* Ti$_6$Hg$_2$PbC$_3$ (space group P6$_3$/mmc): r2SCAN formation energy -0.68 eV per atom
* La$_4$GeS$_3$ (space group I4/mmm): r²SCAN+rVV10 bulk modulus 78 GPa